| Compound | System | Method | Cu–Cu separation of the most stretched neighbour pair at the critical strain (peak stress) [Å] | Radius of the largest empty sphere at the stress maximum, to the nearest atomic centre [Å] | Largest in-plane relative displacement of adjacent atoms at the maximum stress [Å] |
|---|---|---|---|---|---|
| Au substituting for Cu at the Σ5 (310)[001] symmetric tilt grain boundary in fcc Cu | one Au atom per 0.20 nm² of boundary, pulled along its normal at 0 K with the lateral lattice held, 40-site bicrystal 3.6 Å across at its narrowest with boundaries 12 Å apart, strain counted from the clean bicrystal's length | DFT-r2SCAN | 3.52 | 2.3 | 0.6 |